We ran HSE on RbMgCrBr6 in P312 and found that its volume per atom is 34.1 Å^3/atom.
When SrLiCuO₂ in #115 is calculated with SevenNet-0 (machine-learned potential), the volume per atom is 14.6 Å^3/atom.
When Na₃LiTi₄Ir₄Sn₄ in #215 is calculated with MACE-MPA-0 (machine-learned potential), the volume per atom is 16.6 Å^3/atom.
We ran GGA-PBEsol on BaHOCl in Pnma (remark: doubtful: this method may have relaxed the cell to another structure than the given one) and found that its volume per atom is 17.3 Å^3/atom.
We ran GGA-PBEsol on Ga₆Al₄As₃NP₆ in #5 and found that its volume per atom is 19.7 Å^3/atom.
We ran GGA-PBEsol on MgAg₂SiS₄ in #121 and found that its volume per atom is 21.1 Å^3/atom.
When Ta₂NbP₃ in #155 is calculated with r²SCAN, the volume per atom is 15.9 Å^3/atom.
We ran GGA-PBEsol on lithium azide (LiN₃) in #12 and found that its volume per atom is 10.6 Å^3/atom.
We ran PET-OMat-S (machine-learned potential) on Rb₃K₂CuAsP in #160 and found that its volume per atom is 33.0 Å^3/atom.
When ZnSnPBi in #9 is calculated with r²SCAN, the volume per atom is 27.8 Å^3/atom.
We ran r²SCAN on Hf₁₂CoPt₃ in #202 and found that its volume per atom is 19.1 Å^3/atom.
When AgPbTeF in #129 is calculated with PET-MAD-S 1.6 (machine-learned potential), the volume per atom is 22.8 Å^3/atom.
When MgCd₄Se₂Te₃ in #160 is calculated with LDA, the volume per atom is 30.7 Å^3/atom.
We ran HSE on Sc₅Ag₄Si in #123 and found that its volume per atom is 19.7 Å^3/atom.
When Ga6Al2As7Sb in Cm is calculated with HSE, the volume per atom is 23.6 Å^3/atom.
We ran r²SCAN on K₃AgF₄ in #194 and found that its volume per atom is 17.4 Å^3/atom.